gas-phase reaction B(OiPr)3 + H2S → B(OiPr)2(SH) + iPrOH | r2SCAN-D4//PBE0-D3(BJ) (remark: not checked against measurements) | reaction enthalpy at 298 K: 67.0 kJ/mol
the gas-phase reaction Pt(CH3)3Cp → Pt(cyclo[CCHCHCHCH])(CH3)2 + CH4 | CCSD(T)//PBE0-D3(BJ) (remark: not checked against measurements) | reaction enthalpy at 298 K: 172.8 kJ/mol
the gas-phase addition MoO2Cl2 + H2 → MoH(O)(OH)Cl2 | PBE0-D3(BJ)//ωB97X-D3(BJ) (remark: not checked against measurements) | reaction enthalpy at 298 K: 53.4 kJ/mol
gas-phase reaction CoCl2 → CoCl + Cl | optB88-vdW//PBE0-D3(BJ) | reaction enthalpy at 298 K: 397.0 kJ/mol
gas-phase reaction Sc(N(CH3)2)3 → Sc(N(CH3)2)2 + N(CH3)2 | CCSD(T)//PBE0-D3(BJ) (remark: not checked against measurements) | reaction enthalpy at 298 K: 375.5 kJ/mol
gas-phase reaction Al(EtCp)Cl2 → Al(EtCp)Cl + Cl | rev-vdW-DF2//PBE0-D3(BJ) (remark: not checked against measurements) | reaction enthalpy at 298 K: 452.9 kJ/mol
the gas-phase silylation HfF4 + SiH2Cl2 → Hf(SiHCl2)F3 + HF | r2SCAN-D4//ωB97X-D3(BJ) (remark: not checked against measurements) | reaction enthalpy at 298 K: 221.9 kJ/mol
the gas-phase abstraction WF6 + CH3 → WF5 + CH3F | CCSD(T)//ωB97X-D3(BJ) (remark: the same calculation in ωB97M-V missed its lab check on transition metals' reaction enthalpies; strong spin-orbit coupling is left out) | reaction enthalpy at 298 K: 40.3 kJ/mol
formation of Zn(CH$_{3}$CH)(C$_{2}$H$_{5}$) and H$_{2}$O from Zn(C$_{2}$H$_{5}$)$_{2}$ and OH via gas-phase abstraction | CCSD(T)//ωB97X-D3(BJ) | reaction enthalpy at 298 K: -95.7 kJ/mol
the gas-phase reaction SiH2(NEt2)2 + HF → SiH2F(NEt2) + HNEt2 | PBE0-D3(BJ) (remark: not checked against measurements) | reaction enthalpy at 298 K: -82.6 kJ/mol | reaction entropy at 298 K and 1 bar: 39 J/(mol K)
gas-phase protolysis Si(CH3)3(N(CH3)2) + N2H4 → Si(CH3)3(NHNH2) + HN(CH3)2 | ωB97M-V//ωB97X-D3(BJ) | reaction enthalpy at 298 K: -2.2 kJ/mol | Gibbs energy of reaction at 100 °C and 1 bar: -7.1 kJ/mol | Gibbs energy of reaction at 200 °C and 1 bar: -8.8 kJ/mol | Gibbs energy of reaction at 300 °C and 1 bar: -10.5 kJ/mol | Gibbs energy of reaction at 400 °C and 1 bar: -12.3 kJ/mol
gas-phase reaction TaCl4(NHiPr) → TaHCl4 + HN=CMe2 | CCSD(T)//PBE0-D3(BJ) (remark: not checked against measurements) | reaction enthalpy at 298 K: 200.5 kJ/mol
gas-phase reaction Al(CH3CH(CH3)O)(N(CH3)2)2 → Al(N(CH3)2)2 + CH3CH(CH3)O | ωB97M-V//PBE0-D3(BJ) in PySCF (remark: not checked against measurements) | reaction enthalpy at 298 K: 494.5 kJ/mol
the gas-phase reaction V(OiPr)4 + H2O → V(OH)(OiPr)3 + iPrOH | PBE0-D3(BJ) (remark: not checked against measurements) | reaction enthalpy at 298 K: 17.1 kJ/mol | reaction entropy at 298 K and 1 bar: 38 J/(mol K)
gas-phase reaction As(OEt)3 + HF → AsF(OEt)2 + EtOH | ωB97M(2)//PBE0-D3(BJ) (remark: not checked against measurements) | reaction enthalpy at 298 K: -26.5 kJ/mol
the gas-phase reaction cyclo[CH(SiH3)CHCHCHCH] → cyclo[C(SiH2)CHCHCHCH] + H2 | ωB97M-V//PBE0-D3(BJ) (remark: not checked against measurements) | reaction enthalpy at 298 K: 194.0 kJ/mol